Within HISS, MoCuAl2 [P4/mmm, no. 123] is found to have a N(E) within ~0.2 eV of E_F of 0.174 states/eV per atom, a spin polarization around the Fermi energy of 24.08 %, a G_VRH of 103.7 GPa, a Young's modulus (Voigt–Reuss–Hill average) of 256.4 GPa, a C11 of 285.4 GPa and a C12 of 92.04 GPa.
Within hybrid DFT (HSE06), Sc4Bi3Te [Cmmm, no. 65] is found to have a Debye temperature from elastic wave velocities of 253.8 K.
ThCr2Si2-type LaNi2As2 was studied in hybrid DFT (HSE06), where its volume per atom equals 17 Å3/atom.
Within GW (G0W0 from HSE06), Mg2CuGaSe4 [I-42m, no. 121] is found to have a calculated minimum direct band gap of 2.452 eV.
Ti3C2As [P63/mmc, no. 194] was studied in r2SCAN+D3(BJ), where its N(E) within ~0.4 eV of E_F equals 0.414 states/eV per atom.
Within HSE06+D3, SiCl3 [R-3] is found to have a softest optical mode frequency at q = 0 (negative if unstable) of 25.29 cm^-1.
Within DFT-PBEsol, ω-titanium (ε_[1-100] = -2.4%, uniaxial) is found to have a softest optical mode frequency at q = 0 (negative if unstable) of 132.9 cm^-1.
Ga6Se5S [P3m1, no. 156] (ε_[1-100] = +2.4%, uniaxial) was studied in PET-OMAD-S+D3(BJ) (machine-learned potential), where its volume per atom equals 23 Å3/atom.
Within DFT-PBEsol, Ag2CuAsS4 [I-4, no. 82] is found to have a softest optical mode frequency at q = 0 (negative if unstable) of 21.30 cm^-1.
Within DFT-PBEsol, YTiIr2 [P4/mmm, no. 123] is found to have a mean ρ_0 × λ over crystal directions of 10.43 10⁻¹⁶ Ω m², a product of resistivity and electron mean free path in the ab plane of 12.83 10⁻¹⁶ Ω m², a ρλ along the c-axis of 7.593 10⁻¹⁶ Ω m², a Poisson's ratio (Voigt–Reuss–Hill average) of 0.323, a longitudinal sound velocity v_l (polycrystalline) of 4.667 km s⁻¹ and a transverse wave speed c_T in a polycrystalline solid of 2.385 km s⁻¹.
Within EAM (force field), ZrAu6Al [P4/mmm, no. 123] (remark: doubtful: it relaxed to a cell whose proportions differ from the given one's by over 8%) is found to have a softest optical mode frequency at q = 0 (negative if unstable) of 50.11 cm^-1.
Within vdW-DF3-opt2, MgCd4S5 [I-4] is found to have a calculated band gap of 1.3 eV.